Computed values

1. Mg6InBi (P4/mmm): r2SCAN g(E_F) 0.38 per eV per atom
2. RbPdU2S4 (Cmcm): r2SCAN atomic volume 24 Å³ per atom
3. NiIr4CuGa2 (P4/mmm): r2SCAN magnetic moment per atom 0.3 μB per atom
4. Cd2UO5 (C2/c): r2SCAN elastic tensor component C11 171 GPa, elastic tensor component C12 97.1 GPa, elastic tensor component C13 91.3 GPa, elastic tensor component C22 145 GPa, elastic tensor component C23 99.9 GPa, elastic tensor component C33 131 GPa